Calculations on AgPuTiS4 in #74 with DFT-r2SCAN yield an electronic DOS at the Fermi energy of 0.42 per eV per atom.

With DFT-r2SCAN, we obtain for YTiGe in #139 an electronic DOS at the Fermi energy of 0.45 per eV per atom.

With DFT-r2SCAN, we obtain for YMgRhSi2 in #12 an electronic DOS at the Fermi energy of 0.41 per eV per atom.

With DFT-r2SCAN, we obtain for Sc2CoZn in #63 an electronic DOS at the Fermi energy of 0.49 per eV per atom.

Calculations on Zr2CuSi4 in Cmcm with DFT-r2SCAN yield an electronic DOS at the Fermi energy of 0.27 per eV per atom.

With DFT-r2SCAN, we obtain for Ca2Ag5Zn in #63 an electronic DOS at the Fermi energy of 0.36 per eV per atom.

Calculations on Sc2Ti3Sn4 in #14 with DFT-r2SCAN yield an electronic DOS at the Fermi energy of 0.51 per eV per atom.

With DFT-r2SCAN, we obtain for Pd4CuAl3 in #123 an electronic DOS at the Fermi energy of 0.32 per eV per atom.

With DFT-r2SCAN, we obtain for NpIr5P2 in #71 an electronic DOS at the Fermi energy of 0.28 per eV per atom.

Calculations on LaYRhGa in #38 with DFT-r2SCAN yield an electronic DOS at the Fermi energy of 0.77 per eV per atom.

With r²SCAN+rVV10, we obtain for vanadium diselenide in #166 an electronic DOS at the Fermi energy of 0.44 per eV per atom.

With DFT-r2SCAN, we obtain for B2 LuIr in Pm-3m an electronic DOS at the Fermi energy of 0.31 per eV per atom.

With DFT-r2SCAN, we obtain for CrAg8 in #139 an electronic DOS at the Fermi energy of 0.26 per eV per atom.

With DFT-r2SCAN, we obtain for TaNb6Rh in #38 an electronic DOS at the Fermi energy of 0.68 per eV per atom.

With DFT-r2SCAN, we obtain for Pd2SnAs in #14 an electronic DOS at the Fermi energy of 0.39 per eV per atom.

With DFT-r2SCAN, we obtain for Ca3Cu7Ge4 in #44 an electronic DOS at the Fermi energy of 0.27 per eV per atom.